## Y₄N₃ (R3̄m)
r2SCAN results
r2SCAN square-wire resistivity ρ (w = 8 nm, T = 300 K, any SOC correction included): 42.8 μΩ·cm
Drude relaxation time at room temperature (r2SCAN, with any spin-orbit correction): 20.3 fs
ρ_ph(77 K) from Ziman's formula (r2SCAN, with any SOC correction): 2.29 μΩ·cm
ħω_p (r²SCAN): 2.84 eV
(1/ρ)(dρ/dT) of the phonon-limited resistivity at room temperature in r2SCAN with any SOC correction: 0.436 % per K
resistivity anisotropy ρ_max/ρ_min (r2SCAN, with any spin-orbit correction): 6.00

## ZnLa₃O (Imma)
r2SCAN results
r2SCAN square-wire resistivity ρ (w = 8 nm, T = 300 K, any SOC correction included): 108.6 μΩ·cm
Drude relaxation time at room temperature (r2SCAN, with any spin-orbit correction): 6.0 fs
resistivity due to phonon scattering at 77 K, calculated with Ziman's formula: 19.63 μΩ·cm
Drude plasma frequency from r2SCAN, SOC-corrected where applicable: 2.97 eV
(1/ρ)(dρ/dT) of the phonon-limited resistivity at room temperature in r2SCAN with any SOC correction: 0.348 % per K
resistivity anisotropy ρ_max/ρ_min (r2SCAN, with any spin-orbit correction): 1.13

## AgPd₅P (P4/mmm), spin-orbit: if heavy
r2SCAN results
r2SCAN square-wire resistivity ρ (w = 8 nm, T = 300 K, any SOC correction included): 24.1 μΩ·cm

## Y₂CaSe₃ (P3̄m1)
r2SCAN results
r2SCAN square-wire resistivity ρ (w = 8 nm, T = 300 K, any SOC correction included): 72.1 μΩ·cm
Drude relaxation time at room temperature (r2SCAN, with any spin-orbit correction): 7.0 fs
resistivity due to phonon scattering at 77 K, calculated with Ziman's formula: 13.73 μΩ·cm
Drude plasma frequency from r2SCAN, SOC-corrected where applicable: 3.11 eV
(1/ρ)(dρ/dT) of the phonon-limited resistivity at room temperature in r2SCAN with any SOC correction: 0.349 % per K
resistivity anisotropy ρ_max/ρ_min (r2SCAN, with any spin-orbit correction): 6.38

## Zr3Al (I4/mmm)
r2SCAN results
r2SCAN square-wire resistivity ρ (w = 8 nm, T = 300 K, any SOC correction included): 52.9 μΩ·cm
Drude relaxation time at room temperature: 6.14 fs
ρ_ph(77 K) from Ziman's formula (r2SCAN, with any SOC correction): 8.56 μΩ·cm
ħω_p (r²SCAN): 3.90 eV
(1/ρ)(dρ/dT) of the phonon-limited resistivity at room temperature in r2SCAN with any SOC correction: 0.359 % per K
resistivity anisotropy ρ_max/ρ_min (r2SCAN, with any spin-orbit correction): 2.58

## Mo, spin-orbit: if heavy
r2SCAN results
r2SCAN square-wire resistivity ρ (w = 8 nm, T = 300 K, any SOC correction included): 14.1 μΩ·cm

## Zr4RhGa (I422)
r2SCAN results
r2SCAN square-wire resistivity ρ (w = 8 nm, T = 300 K, any SOC correction included): 47.0 μΩ·cm
Drude relaxation time at room temperature (r2SCAN, with any spin-orbit correction): 6.3 fs
ρ_ph(77 K) from Ziman's formula (r2SCAN, with any SOC correction): 15.33 μΩ·cm
Drude plasma frequency from r2SCAN, SOC-corrected where applicable: 3.13 eV
(1/ρ)(dρ/dT) of the phonon-limited resistivity at room temperature in r2SCAN with any SOC correction: 0.348 % per K
electrical resistivity anisotropy ratio (max/min): 3.54

## RuV₂N (P6₃/mmc)
r2SCAN results
r2SCAN square-wire resistivity ρ (w = 8 nm, T = 300 K, any SOC correction included): 36.2 μΩ·cm
Drude relaxation time at room temperature (r2SCAN, with any spin-orbit correction): 8.5 fs
ρ_ph(77 K) from Ziman's formula (r2SCAN, with any SOC correction): 2.84 μΩ·cm
Drude plasma frequency from r2SCAN, SOC-corrected where applicable: 4.54 eV
(1/ρ)(dρ/dT) of the phonon-limited resistivity at room temperature in r2SCAN with any SOC correction: 0.399 % per K
resistivity anisotropy ρ_max/ρ_min (r2SCAN, with any spin-orbit correction): 1.11

## cubic perovskite NbBaO₃ (Pm3̄m)
r2SCAN results
r2SCAN square-wire resistivity ρ (w = 8 nm, T = 300 K, any SOC correction included): 20.6 μΩ·cm
Drude relaxation time at room temperature (r2SCAN, with any spin-orbit correction): 22.6 fs
ρ_ph(77 K) from Ziman's formula (r2SCAN, with any SOC correction): 0.51 μΩ·cm
Drude plasma frequency from r2SCAN, SOC-corrected where applicable: 4.67 eV
relative temperature coefficient of the electron-phonon resistivity, d(ln ρ)/dT, at room temperature: 0.504 % per K
resistivity anisotropy ρ_max/ρ_min (r2SCAN, with any spin-orbit correction): 1.00

## Rh₂Mg₃La₄ (P2/m)
r2SCAN results
r2SCAN square-wire resistivity ρ (w = 8 nm, T = 300 K, any SOC correction included): 73.2 μΩ·cm
Drude relaxation time at room temperature (r2SCAN, with any spin-orbit correction): 7.7 fs
ρ_ph(77 K) from Ziman's formula (r2SCAN, with any SOC correction): 19.53 μΩ·cm
Drude plasma frequency from r2SCAN, SOC-corrected where applicable: 2.63 eV
relative temperature coefficient of the electron-phonon resistivity, d(ln ρ)/dT, at room temperature: 0.343 % per K
resistivity anisotropy ρ_max/ρ_min (r2SCAN, with any spin-orbit correction): 2.87

## ZnNi₄La₂Ge₃ (P4̄m2)
r2SCAN results
r2SCAN square-wire resistivity ρ (w = 8 nm, T = 300 K, any SOC correction included): 53.7 μΩ·cm
Drude relaxation time at room temperature (r2SCAN, with any spin-orbit correction): 7.4 fs
ρ_ph(77 K) from Ziman's formula (r2SCAN, with any SOC correction): 8.99 μΩ·cm
ħω_p (r²SCAN): 3.81 eV
(1/ρ)(dρ/dT) of the phonon-limited resistivity at room temperature in r2SCAN with any SOC correction: 0.349 % per K
resistivity anisotropy ρ_max/ρ_min (r2SCAN, with any spin-orbit correction): 1.56

## Al₄NiSr (Pmma)
r2SCAN results
r2SCAN square-wire resistivity ρ (w = 8 nm, T = 300 K, any SOC correction included): 39.1 μΩ·cm
Drude relaxation time at room temperature (r2SCAN, with any spin-orbit correction): 17.9 fs
ρ_ph(77 K) from Ziman's formula (r2SCAN, with any SOC correction): 3.18 μΩ·cm
Drude plasma frequency from r2SCAN, SOC-corrected where applicable: 3.28 eV
(1/ρ)(dρ/dT) of the phonon-limited resistivity at room temperature in r2SCAN with any SOC correction: 0.383 % per K
resistivity anisotropy ρ_max/ρ_min (r2SCAN, with any spin-orbit correction): 1.42